- polar orthorhombic HfO2 with Ti substituting for 6.25% of the cations, (111) epitaxial film, -2% biaxial strain, alloy modeled by one Hf30Ti2O64 SQS: r²SCAN+rVV10 average dynamical charge of Ti, Born (transverse) 5.16 e, average dynamical charge of Hf, Born (transverse) 5.23 e, average dynamical charge of O, Born (transverse) -2.61 e